HSE06 on r²SCAN geometries gives an O atom (bonded to 2 Ga and 1 Zn; 3.30 Å from the defect) at an O vacancy (charge +2; the missing O was bonded to 1 Ga and 2 Zn; nearest metals Ga at 2.0 Å, Ga at 3.0 Å, Zn at 3.0 Å, Zn at 3.0 Å and Ga at 3.1 Å) in amorphous phase of InGaZnO4 (270 K/ps quench) (remark: such values missed their lab check; a learned potential made the glass; includes a lasting rearrangement of the glass) a quadrupole coupling C_Q of ¹⁷O of 4.15 MHz.
HSE06 on r²SCAN geometries gives an O atom (bonded to 3 In and 1 Ga at 1.85 to 2.42 Å) in non-crystalline In–Ga–Zn oxide with [In]:[Ga]:[Zn] = 10:1:1 (defect-free, melt-quenched sample 4) (remark: such values missed their lab check; a learned potential made the glass) a quadrupole coupling C_Q of ¹⁷O of -2.45 MHz.